crystal & symmetry & functional & elastic tensor component C$_{44}$ [GPa] & Poisson's ratio ν$_H$ in the Hill approximation & aggregate compressional wave velocity V$_P$ [km/s] & S-wave velocity of the polycrystalline material [km/s] & θ$_D$ from the mean sound velocity [K] \\
\hline
tetragonal Ti$_4$NbCN$_4$ & I4/mmm & PET-OMAD-S (machine-learned potential) & 127.5 & 0.241 & 8.915 & 5.204 & 806.2 \\
tetragonal Co$_2$Al$_3$ & I4/mmm & PET-OMat-S (machine-learned potential) & 122.5 & 0.297 & 6.649 & 3.571 & 512.6 \\